DFT results

At the r2SCAN+rVV10 level, the etch step H(g) → H (on the site's neighbour Ge), with the surface's Ge-Ge parted (the first reaction of H• near the Ge-Ge back bond of (*Ge)2(*GeBr)GeBr) on Ge(100)-(2×1):Br with one Br per dimer atom (1.28 nm² cell) (remark: not checked against measurements) shows a pre-reaction adsorption energy (negative = favorable) of -0.10 eV and a product energy minus the sum of the isolated reactant energies of -1.06 eV. According to HSE06, the magnesium–tantalum complex (Mg_Hf–Ta_Hf) in hafnium oxide (No. 29) (charge 0, spin 1/2, about C1 symmetry, nucleus: O with 3 Hf at 2.05 to 2.15 Å, 2.76 Å from the atom with the most spin) (remark: this charge is never the stable one; the electron may be partly the host's own) has a ¹⁷O A-tensor eigenvalue of smallest magnitude of -0.94 MHz, an intermediate-magnitude principal value of the ¹⁷O hyperfine tensor of -1.04 MHz, a principal component of A(¹⁷O) with the largest absolute value of -14.1 MHz and a core-polarisation term of the isotropic ¹⁷O HFCC of 3.40 MHz. According to DD-RSH-CAM, an indium atom occupying a carbon lattice site (In_C) in silicon carbodiimide nitride (No. 41) (remark: a charge may not be stable; this method missed its lab check) has a (+/2+) thermodynamic transition level above the valence band edge of 2.12 eV, a (+/2+) thermodynamic transition level below the conduction band edge of 5.34 eV, a (0/+) thermodynamic transition level above the valence band edge of 2.36 eV and a (0/+) thermodynamic transition level below the conduction band edge of 5.10 eV. At the rev-vdW-DF2//r2SCAN+rVV10 level, the reaction O-Zr(NMe2)3* + H2O → O-Zr(NMe2)2(OH)* + HNMe2 (co-reactant's ligand exchange; following O-H* + Zr(NMe2)4 → O-Zr(NMe2)3* + HNMe2; the grafted Zr is bonded to two O and one OH of the surface) on hydroxylated monoclinic ZrO₂(001) surface bearing 7.5 bridging OH per nm² (1.07 nm² cell) (remark: r2SCAN+rVV10 missed its lab check on barriers; a higher saddle may lie on the way; a lower path may exist; the barrier may be largely the molecule's release from another site) shows a transition-state energy above the adsorbed reactants of 0.65 eV, a ΔETS (vs. separated reactants) of -0.17 eV and a backward activation energy from the adsorbed product complex of 1.08 eV. At the PBEsol level, the band of the Si-O stretch of OH bonded to Si (mixed with the bend of OH bonded to Si; motion of the slab's own bonds; the 2nd highest in wavenumber of 3 such; 3 modes per cell) at the reacting site after the step O-H* + SiPh(OMe)3 → O-SiPh(OMe)2* + MeOH on OH-terminated α-cristobalite SiO₂(101) with 4.9 single Si-OH groups per nm² (1.6 nm² cell) (remark: not checked against measurements; another conformer than in r2SCAN+rVV10; the product may have lower forms) shows an IR intensity per cell from the dynamic dipole normal to the surface of 94 km/mol. At the DD-r2SCAN + one-dimensional multiphonon theory with HSE06 coupling level, a cobalt atom occupying a hafnium lattice site (Co_Hf) in hafnium silicate (No. 141) (net spin 5 μB at charge 0 and 4 μB at charge -1) (remark: the carrier moves to other atoms on the way, and a lower barrier may exist; such values missed their lab check badly, and real capture can be far faster) shows a hole-capture cross section of the -1 charge state at 300 K, direct multiphonon process of 2.9e-15 cm². According to HSE06, the carbon–silicon complex (C_O–Si_Ga) in beta-gallium oxide (No. 12) (charge 0, spin 1/2, on the Ga site with 4 O at a mean 1.84 Å and the O site with 3 Ga at a mean 1.87 Å, about C1 symmetry, nucleus: Ga with 3 O at 1.86 to 1.91 Å and 1 C at 1.89 Å, 1.89 Å from the atom with the most spin) (remark: the isotropic part lacks core polarization) has an isotropic hyperfine parameter a(⁶⁹Ga) of -178 MHz and a ⁶⁹Ga anisotropic hyperfine parameter b (A∥ = a + 2b) of 5.60 MHz. At the r2SCAN+rVV10//rev-vdW-DF2 level, the reaction Ti(N(CH3)2)2Cl2* → Ti(N(CH3)2)2Cl* + Cl* on Al-terminated γ-TiAl(110) precovered with 3.7 CH3CH(CH2)CH3 per nm² (1.37 nm² cell) (remark: the same calculation in rev-vdW-DF2 missed its lab check on clean surfaces' barriers; the surface itself rearranges; the energy of spin polarization is rev-vdW-DF2's; the layer rearranges into a higher form than its reference, and a lower one may exist; may include a further rebuilding of the surface; getting through the layer probably has a higher barrier; the slab's lower magnetic state isn't used; it binds differently on the clean surface) shows a change in transition-state energy from the clean surface, with both energies relative to the gas of 3.05 eV.